Calculated properties

LDA gives Cs₂K₂Ag₂SbBi (space group Pm) (remark: doubtful: it includes the strain energy of another functional's geometry) an enthalpy of mixing ΔH_mix from the Amm2 end members K₄Ag₂SbBi and Cs₄Ag₂SbBi of 19.82 meV per atom.